| compound | system | theory | remark | maximum possible log10 k∞ at 200 °C, k∞ in s⁻¹ | maximum possible log10 k∞ at 300 °C, k∞ in s⁻¹ | maximum possible log10 k∞ at 400 °C, k∞ in s⁻¹ |
|---|---|---|---|---|---|---|
| the gas-phase reaction SiH2(NCMe) → SiH2 + MeCN | NCMe: acetonitrile | a collision-limit estimate on ωB97M-V//PBE0-D3(BJ) | not checked against measurements | 7.6 | 9.2 | 10.3 |